At the WC level, a (100)-oriented CoVSrP2 surface (space group No. 119) (t_film = 5.7 Å) (remark: doubtful: it includes the strain energy of another functional's geometry) shows a γ_surf of 1.71 J/m^2.

At the HSE level, the (100) surface of RuB2 (space group Pmmn) (5.7 Å film) (remark: doubtful: it includes the strain energy of another functional's geometry) shows a γ_surf of 2.82 J/m^2.

According to r²SCAN, a (010)-oriented Ga5Co2La surface (space group No. 71) (t_film = 6.8 Å) has a γ_surf of 1.33 J/m^2.

At the DFT-LDA level, a (110)-oriented ZnRhZrMg surface (space group No. 216) (t_film = 9.1 Å) (remark: doubtful: it includes the strain energy of another functional's geometry) shows a γ_surf of 1.65 J/m^2.

At the HSE level, a (10-11)-oriented Ac2S2Te surface (space group No. 164) (t_film = 11.1 Å) shows a γ_surf of 0.88 J/m^2.

At the HSE level, the (010) surface of Li2O (space group Pnma) (9.3 Å film) shows a γ_surf of 0.84 J/m^2.

At the HISS level, the (11-20) surface of BaPtTeO6 (space group P312) (5.3 Å film) (remark: doubtful: it includes the strain energy of another functional's geometry) shows a γ_surf of 1.37 J/m^2.

At the EAM (force field) level, a (101)-oriented Ag3Pt2 surface (space group No. 139) (t_film = 8.3 Å) shows a γ_surf of 1.66 J/m^2.

At the PET-OMAD-S (machine-learned potential) level, a (010)-oriented iridium(III) sulfide surface (space group No. 60) (t_film = 9.0 Å) shows a γ_surf of 1.44 J/m^2.

At the GGA-PBEsol level, a (001)-oriented silver selenate surface (space group No. 70) (t_film = 15.7 Å) shows a γ_surf of 0.35 J/m^2.

At the r2SCAN+D3(BJ)-ATM level, the (010) surface of Ag2AsS3 (space group Imm2) (5.7 Å film) (remark: doubtful: it includes the strain energy of another functional's geometry) shows a γ_surf of 0.37 J/m^2.

According to MACE-MPA-0 (machine-learned potential), the (110) surface of AuAgCuIn3 (space group C2/m) (4.7 Å film) has a γ_surf of 0.45 J/m^2.

According to GGA-PBEsol, a (100)-oriented FeBaSi3 surface (space group No. 107) (t_film = 6.4 Å) has a γ_surf of 0.96 J/m^2.

According to optPBE-vdW, a (100)-oriented Co2CaAs2 surface (space group No. 129) (t_film = 8.1 Å) (remark: doubtful: it includes the strain energy of another functional's geometry) has a γ_surf of 0.95 J/m^2.

According to HISS, a (100)-oriented HfAsP surface (space group No. 129) (t_film = 3.6 Å) (remark: doubtful: it includes the strain energy of another functional's geometry) has a γ_surf of 0.79 J/m^2.

According to PET-OMat-S (machine-learned potential), the (11-20) surface of Cd3ZnS4 (space group R3m) (6.0 Å film) has a γ_surf of 0.36 J/m^2.

At the HSE level, the (100) surface of SrMgGe (space group Pnma) (15.5 Å film) (remark: doubtful: it includes the strain energy of another functional's geometry) shows a γ_surf of 1.13 J/m^2.

At the HSEsol level, a (110)-oriented AlNiSc2 surface (space group No. 123) (t_film = 11.3 Å) (remark: doubtful: it includes the strain energy of another functional's geometry) shows a γ_surf of 1.56 J/m^2.

At the r²SCAN level, a (11-20)-oriented ScLuO2 surface (space group No. 166) (t_film = 3.5 Å) shows a γ_surf of 1.12 J/m^2.

At the SOGGA level, a (10-10)-oriented Zn2BeSTe2 surface (space group No. 186) (t_film = 6.9 Å) shows a γ_surf of 0.31 J/m^2.

At the GGA-PBEsol level, a (010)-oriented Cd2SrK2O4 surface (space group No. 12) (t_film = 7.4 Å) shows a γ_surf of 0.61 J/m^2.

According to GGA-PBEsol, a (100)-oriented PtV7 surface (space group No. 139) (t_film = 8.4 Å) has a γ_surf of 2.89 J/m^2.

According to GGA-PBEsol, a (10-10)-oriented Mn2Hf surface (space group No. 194) (t_film = 8.4 Å) has a γ_surf of 2.87 J/m^2.

At the GGA-PBEsol level, the (100) surface of YScIn2N4 (space group I-4m2) (9.4 Å film) shows a γ_surf of 0.94 J/m^2.